First-principles data

HISS gives substitutional nitrogen (N_O) near the interface in an amorphous HfO$_{2}$-on-InGaZn$_{4}$O$_{7}$ stack, both layers amorphous (d$_{int}$ = 2.7 Å (in a-InGaZn$_{4}$O$_{7}$, from interface #1)) (remark: one site in one model; shallow levels aren't counted; includes a wider rearrangement of the stack; a more oxidized form may be more stable; its depth differs with its charge) a stable charge state at the a-InGaZn$_{4}$O$_{7}$ VBM of 5 e.
hybrid DFT (HSE06) predicts that near-interface W_Zn plus H in an a-Al$_{2}$O$_{3}$/a-InGaZn$_{4}$O$_{7}$ stack (d$_{int}$ = 0.0 Å (in a-Al$_{2}$O$_{3}$, from interface #1)) (remark: one site in one model; shallow levels aren't counted; the passivant doesn't stay bonded at the defect; its depth differs with its charge) has a stable charge state at the a-InGaZn$_{4}$O$_{7}$ VBM of 5 e and a q(E$_{F}$ = E$_{CBM}$), a-InGaZn$_{4}$O$_{7}$ of 3 e.